| formula | system | theory | remark | result |
|---|---|---|---|---|
| free pair of neutral hydrogen and cesium atoms | screened-to-unscreened ratio of the internuclear potential, for the lowest state found | scalar-relativistic r2SCAN | not checked against measurements | screening function χ at an internuclear separation of 1.2 Å 0.0118; screening function χ at an internuclear separation of 1.3 Å 0.00840; screening function χ at an internuclear separation of 1.4 Å 0.00569; screening function χ at an internuclear separation of 1.5 Å 0.00346; screening function χ at an internuclear separation of 1.6 Å 0.00159; screening function χ at an internuclear separation of 1.8 Å -0.00133 |
| free pair of neutral niobium and thallium atoms | screened-to-unscreened ratio of the internuclear potential, for the lowest state found | scalar-relativistic r2SCAN | not checked against measurements | screening function χ at an internuclear separation of 0.8 Å 0.0123; screening function χ at an internuclear separation of 0.9 Å 0.00843; screening function χ at an internuclear separation of 1 Å 0.00589 |
| an isolated pair of neutral B and Ca atoms | lowest electronic state found, the interaction energy over the bare nuclei's repulsion | scalar-relativistic r2SCAN | not checked against measurements | screening function χ at an internuclear separation of 0.35 Å 0.171; screening function χ at an internuclear separation of 0.4 Å 0.140; screening function χ at an internuclear separation of 0.45 Å 0.118; screening function χ at an internuclear separation of 0.5 Å 0.101; screening function χ at an internuclear separation of 0.6 Å 0.0754; screening function χ at an internuclear separation of 0.7 Å 0.0545 |
| free pair of neutral barium and bismuth atoms | screened-to-unscreened ratio of the internuclear potential, for the lowest state found | scalar-relativistic r2SCAN | not checked against measurements | screening function χ at an internuclear separation of 0.9 Å 0.00841; screening function χ at an internuclear separation of 1 Å 0.00602; screening function χ at an internuclear separation of 1.1 Å 0.00437 |